Calculated properties

| compound | symmetry | case | functional | result |
|---|---|---|---|---|
| FeZn2O3 | C2/c | - | DFT (r2SCAN) | largest local spin magnetic moment μ_spin 3.600 μ_B |
| Eu3InO | Pm-3m | - | DFT-PBE | largest local spin magnetic moment μ_spin 6.589 μ_B |
| Na4CuPdF8 | P-1 | +1.6% biaxial strain in the (100) plane | r2SCAN+rVV10 | largest local spin magnetic moment μ_spin 0.764 μ_B |
| SrMgNi4O8 | I-4m2 | spins alternating (110) planes | DFT-PBEsol | largest local spin magnetic moment μ_spin 0.482 μ_B; energy with respect to the ferromagnetically initialized state -95.09 meV per Ni atom |